Computed values

When K₂SnBr₆ in No. 1 is calculated with DFT-PBEsol, the net magnetization is 0.00 Bohr magnetons per atom.
When RbLi2F3 in Pbcn is calculated with DFT-r2SCAN, the formation enthalpy is -3.06 eV atom⁻¹.
When HgMnS₂ in No. 122 is calculated with r2SCAN+rVV10, the V/N is 23.1 Å^3/atom.
When RbU₂Se₆ in No. 71 is calculated with DFT-r2SCAN, the modulus of rigidity (G) is 22 GPa and the elastic modulus is 56 GPa.